DFT results

| compound | case | theory | remark | mean F-Ti ICOHP for added F bonded to 2 Ti [eV] | avg. F-Ti bond order from ICOBI, added F on 2 Ti |
|---|---|---|---|---|---|
| a rearranged form of fluorinated rutile TiO2(110), with terminal F and bridging F, after replacing 5.2 O per nm² by 2 F each | 1.15 nm² cell | r2SCAN+rVV10 | a rebuilt layer, which a real surface needn't reach; from a provisional projection; sensitive to the slab's thickness | -3.23 | 0.39 |